Computed values

| crystal | symmetry | system | theory | remark | result | measured |
|---|---|---|---|---|---|---|
| LuOBiS2 | P4/nmm | - | r2SCAN+D3(BJ) | - | hole mass (harmonic mean over directions) 0.144 m_e | - |
| C20H12F2N4O4 | C2/c | - | HSE06+D3(BJ) | doubtful | hole mass (harmonic mean over directions) 6.782 m_e | - |
| SnPbCd2Br4I4 | P-1 | +2.25% biaxial strain in the (100) plane, other dimensions held | r2SCAN+rVV10+SOC | - | hole mass (harmonic mean over directions) 1.258 m_e | - |
| ScPb2TaO6 | P4/mcc | - | r2SCAN | - | hole mass (harmonic mean over directions) 0.574 m_e; energy relative to the I4/m order 25.17 meV/atom | - |
| Mg2CdSn3O6 | Cm | - | r2SCAN | - | hole mass (harmonic mean over directions) 0.836 m_e | - |
| Sr2GeS3 | C2/c | on the lattice of Sr2SnS3 | PBEsol | - | hole mass (harmonic mean over directions) 1.268 m_e | - |
| NiO | R-3m | -0.75% uniaxial strain along [1-100] | r2SCAN | doubtful | hole mass (harmonic mean over directions) 1.107 m_e | unstrained NiO (rocksalt, Fm-3m): hole mass 6 m_e |
| wurtzite ZnO | - | +2.4% biaxial strain in the (10-10) plane, other dimensions held | r2SCAN | - | hole mass (harmonic mean over directions) 0.574 m_e; energy relative to the unstrained cell 13.23 meV/atom; mean in-plane stress, positive in tension 7.154 GPa | unstrained ZnO (wurtzite, P63mc): hole mass 0.59 m_e (single value) |
| Sr2Y2O2S3 | C2/m | on the lattice of Sr2Bi2O2S3 | PBEsol | doubtful | hole mass (harmonic mean over directions) 0.620 m_e | - |
| C6H4BCl3N2Se | C2/m | at 1.5 GPa | r2SCAN+rVV10 | doubtful | hole mass (harmonic mean over directions) 1.945 m_e | - |
| CTe2 | Pbcn | +2.4% biaxial strain in the (001) plane | r2SCAN+D3(BJ) | - | hole mass (harmonic mean over directions) 0.625 m_e; energy relative to the unstrained cell 1.586 meV/atom; mean in-plane stress, positive in tension 0.289 GPa | - |
| ScBiS3 | R3c | - | SCAN+rVV10 | - | hole mass (harmonic mean over directions) 0.990 m_e | - |
| KAlSe2 | I4/mcm | +2.4% biaxial strain in the (001) plane, other dimensions held | PBEsol+D3(BJ) | doubtful | hole mass (harmonic mean over directions) 0.760 m_e | - |
| MgIn2Se2Te2 | C2 | - | SCAN | - | hole mass (harmonic mean over directions) 0.303 m_e | - |
| half-Heusler TiNiGe | F-43m | - | HLE16 | - | hole mass (harmonic mean over directions) 1.076 m_e | - |
| C5Cl3BrOS | P21/c | - | LDA | doubtful | hole mass (harmonic mean over directions) 5.573 m_e | - |
| NaSr4Ta3O12 | Im-3m | - | HSE06 | doubtful | hole mass (harmonic mean over directions) 2.560 m_e | - |
| Li2SnGeSe4 | I-42m | - | AM05 | - | hole mass (harmonic mean over directions) 0.492 m_e | - |
| CrHfF6 | I4/mmm | - | PBEsol | - | hole mass (harmonic mean over directions) 2.127 m_e; largest spin moment on one atom 3.692 μB; magnetocrystalline anisotropy (positive for an easy axis) 0.123 meV/atom; magnetocrystalline anisotropy per volume (positive for an easy axis) 1.164 MJ/m³; orbital moment of the most magnetic element -0.065 μB | - |
| In2PbMo2O8 | R-3m | - | r2SCAN | - | hole mass (harmonic mean over directions) 2.028 m_e | - |
| Pb4MnSe4Te | I-4 | - | r2SCAN | - | hole mass (harmonic mean over directions) 0.398 m_e; largest spin moment on one atom 4.431 μB | - |
| C18H14O2Se2 | P-1 | +3% biaxial strain in the (001) plane, other dimensions held | AK13 | - | hole mass (harmonic mean over directions) 2.881 m_e | - |
| Sr2CaNAs | Imma | - | TASK | - | hole mass (harmonic mean over directions) 0.427 m_e | - |
| C2N4O4S3 | C2/c | at 4.5 GPa | rVV10 | - | hole mass (harmonic mean over directions) 2.085 m_e | - |